Calculated properties

crystal  symmetry  method  remark  E_mix (ref. WRu2Ni and WPt2Ni, both P4/mmm) [meV per atom]
WRuPtNi  Pmmm  WC  doubtful: it includes the strain energy of another functional's geometry  -75.95